Computed values

With RPBE on r²SCAN geometries, we obtain for Cu dissolved in CoSi2 (Fm-3m) (Δμi ≤ 0 and vacancy E_f ≥ 0 as the only bounds on the rich limits, no limits from other compounds) (remark: the same calculation in r2SCAN missed its lab check; this route is in doubt) an equilibrium activation energy of diffusion by Co vacancies, from its most stable site (Co-rich) of 5.03 eV, an equilibrium activation energy of diffusion by Si vacancies, from its most stable site (Co-rich) of 2.66 eV, an equilibrium activation energy of diffusion by Co vacancies, from its most stable site (Si-rich) of 3.26 eV and an equilibrium activation energy of diffusion by Si vacancies, from its most stable site (Si-rich) of 4.60 eV.
With r²SCAN+rVV10, we obtain for the reaction AlMe3 → AlMe2* + Me* (AlMe3 = trimethylaluminium) on a-HfO2 (6.7 OH/nm²) (1.19 nm² of surface per supercell) (remark: this method missed its lab check on barriers; one patch of a glass that a learned potential made) an activation barrier (from the adsorbed state) of 0.62 eV and a transition-state energy (relative to the separated reactants) of -1.10 eV.
Calculations on AlCl3 on OH/H-terminated Ge(100)-(2×1), one of each per dimer, with the OH groups all on one side of the dimer row (intact molecule, surface coverage 0.78 nm^-2) with rev-vdW-DF2//r²SCAN+rVV10 (remark: not checked against measurements; counts from the monomer, though the vapour can be largely dimers) yield an adsorption energy (negative if bound) of -2.20 eV.
With r²SCAN+rVV10, we obtain for the reaction SiH3CH3(g) → SiH2CH3* + H* (dissociative adsorption) at the two atoms of one dimer (bare Si and bare Si) on clean Si0.5Ge0.5(001)-(2×1) with ain-plane = a_Si (ε = −2.0%) (slab model with a 2.36 nm² lateral cell) (remark: one random arrangement of the alloy) a zero-point correction to the activation barrier (from the adsorbed state) of -0.02 eV, a zero-point correction to the transition-state energy (relative to the separated reactants) of 0.01 eV, a zero-point correction to the adsorption energy before reaction of 0.03 eV and a zero-point correction to the reaction energy (from the separated reactants to the product) of 0.04 eV.
Calculations on atomic oxygen adsorbed on the (111) surface of Rh (Fm-3m) (close-packed B step (triangular riser) of the non-reconstructed (332) vicinal face, 12.3 Å terrace width, O line density 1 per 8.0 Å of step) with DFT-PBEsol (remark: not checked against measurements) yield a binding energy to the step (from its best terrace site to its best step site, positive if it gathers at steps) of 0.18 eV, a change in the step energy per length (on moving the O from the terrace to the step) of -23 meV/Å, a log10 of the ratio of its best step site's occupancy to its best terrace site's (dilute Boltzmann estimate at 25 °C) of 3.1, a log10 of the ratio of its best step site's occupancy to its best terrace site's (dilute Boltzmann estimate at 200 °C) of 2.0 and a log10 of the ratio of its best step site's occupancy to its best terrace site's (dilute Boltzmann estimate at 400 °C) of 1.4.
With DD-r²SCAN, we obtain for an interstitial H atom complexed with B incorporated on the Ga sublattice (H_i–B_Ga) in zinc-blende GaAs (F-43m) (lowest-energy structure taken separately for each charge) a relaxation volume (charge +1, Fermi level at the valence band top) of -8.4 Å³, a relaxation volume (charge +1, Fermi level at the conduction band bottom) of 9.8 Å³, a slope of the formation energy with tensile biaxial strain in the (001) plane (charge +1, Fermi level at the valence band top, minimum over orientations) of 23 meV/%, a slope of the formation energy with tensile biaxial strain in the (001) plane (charge +1, Fermi level at the valence band top, maximum over orientations) of 56 meV/%, a slope of the formation energy with tensile strain under uniaxial stress along [110] (charge +1, Fermi level at the valence band top, minimum over orientations) of -12 meV/% and a slope of the formation energy with tensile strain under uniaxial stress along [110] (charge +1, Fermi level at the valence band top, maximum over orientations) of 37 meV/%.
With HSE06-D3//r²SCAN+rVV10, we obtain for Co(CO)3(NO) adsorbed on α-quartz SiO2(0001) with 9.7 geminal silanols per nm² (coverage 0.70 per nm², intact) (remark: the same calculation in r2SCAN+rVV10 missed its lab check) an adsorption energy (negative if bound) of -0.43 eV.
Calculations on an O atom (neighbours In at 2.08 Å (which has 5 O), In at 2.10 Å (5 O), In at 2.13 Å (6 O); 2.52 Å from the defect) at an O vacancy holding one H (charge +1; as H on metal; the missing O was bonded to 3 In and 1 Zn; nearest metals In at 2.0 Å, In at 2.2 Å, Zn at 2.3 Å, In at 2.4 Å and Zn at 3.2 Å) in amorphous InGaZnO_x (In/Ga/Zn molar ratio 4/1/1) with HSE06 ΔSCF on r²SCAN geometries (remark: not checked against measurements; a learned potential made the glass; without the cell's charged background, about 0.2 eV higher per unit of positive charge) yield a core-level O 1s binding-energy shift (relative to its element's mean in the defect-free film) of 0.38 eV.
Calculations on the reaction RuO4 → RuO4* (between the inhibitors) at a full inhibitor layer of benzenethiol (bound by PhSH → C6H5S* + ½ H2; 5.4 per nm²), less one molecule per cell, on clean Cu(111) (1.48 nm² surface unit cell, gas-phase pressure of 10 Pa) with transition-state theory on r²SCAN+rVV10 (remark: not checked against measurements; from a constrained structure, not a true saddle; the adsorbed precursor is ionized, so this holds only at about one per cell; the inhibitors move aside, over an unknown barrier; the top may be a constrained point on the way into the layer; with estimated vibrations) yield a log10 of the net rate per site in s⁻¹, ignoring competing reactions (150 °C) of 2.2, a log10 of the net rate per site in s⁻¹, ignoring competing reactions (250 °C) of 1.9 and a log10 of the net rate per site in s⁻¹, ignoring competing reactions (350 °C) of 1.8.
With DD-PBE0 on HSE06 geometries, we obtain for an interstitial Mn atom (Mn_i) in diamond cubic Si (Fd-3m) (charge +1, spin 2, about C3v symmetry, nucleus: Si with 4 Si at 2.36 to 2.41 Å and 1 Mn at 2.73 Å, 2.73 Å from the atom with the most spin, mean of 3 alike) a net spin on the atom (in its Voronoi cell) of 0.035 electrons.
Calculations on the reaction [C6H6N]* + Ru(tmm)(CO)3 → [C6H6N]Ru(tmm)(CO)2* + CO (Ru(tmm)(CO)3 = tricarbonyl(trimethylenemethane)ruthenium) at a full inhibitor layer of aniline (bound by aniline + OH* → C6H6N* + H2O; 2.3 per nm²), less one molecule per cell, on m-ZrO2(-111) hydroxylated with 4.5 bridging OH nm⁻² (1.33 nm² of surface per supercell) with ωB97M-V//r²SCAN+rVV10 (remark: not checked against measurements; an unconfirmed saddle) yield a transition-state energy (relative to the separated reactants) of 0.94 eV and an activation barrier (from the adsorbed state) of 2.01 eV.
Calculations on the reaction HfCl4 → HfCl3* + Cl* at a full inhibitor layer of trimethoxy(propyl)silane (bound by Si(nPr)(OMe)3 → SiC5H13O2* + CH3O*; 1.3 per nm²) on bare C54-phase TiSi2(001) (1.57 nm² of surface per supercell) with r²SCAN+rVV10 (remark: not checked against measurements; the inhibitors move aside, over an unknown barrier; the slab has a lower form) yield a reaction energy (from the separated reactants to the adsorbed products) of -3.04 eV.